Computed values

When a complex of a Ta-for-Zr substitution and an Y-for-Zr substitution (Ta_Zr–Y_Zr) in monoclinic zirconium(IV) oxide (charge -1, spin 1/2, about C1 symmetry, nucleus: Zr with 7 O at 2.05 to 2.28 Å, 3.43 Å from the atom with the most spin) is calculated with r2SCAN on HSE06 geometries (remark: hardly checked against measurements for such a metal; the isotropic part is numerically unsure by about 3 MHz; the isotropic part lacks core polarization; in a test radical the isotropic part was over 25% off the all-electron value), the ⁹¹Zr Fermi contact term A_iso is -10.2 MHz.
When a complex of a Sc-for-Hf substitution and a H interstitial (Sc_Hf–H_i) in hafnium zirconate [Pc, No. 7] (polar orthorhombic phase, Hf and Zr in alternate (001) planes, charge -1, spin 1/2, about C1 symmetry, nucleus: Zr with 7 O at 2.04 to 2.29 Å, 3.55 Å from the atom with the most spin) is calculated with HSE06 (remark: hardly checked against measurements for such a metal; this charge is never the stable one; much of the isotropic part may be the PAW potential's error; the isotropic part is numerically unsure by about 3 MHz; the orbital term is left out, and may be large; the isotropic part lacks core polarization), the ⁹¹Zr Fermi contact term A_iso is -10.5 MHz.
When a Si-site vacancy (V_Si) in zirconium(IV) silicate [I4_1/amd, No. 141] (charge 0, spin 1, about C1 symmetry, nucleus: Zr with 8 O at 2.03 to 2.46 Å, 3.39 Å from the atom with the most spin) is calculated with r2SCAN on HSE06 geometries (remark: a lower, rearranged state exists; the state is in doubt; the isotropic part is numerically unsure by about 3 MHz; the isotropic part lacks core polarization; in a test radical the isotropic part was over 25% off the all-electron value), the ⁹¹Zr Fermi contact term A_iso is -2.62 MHz.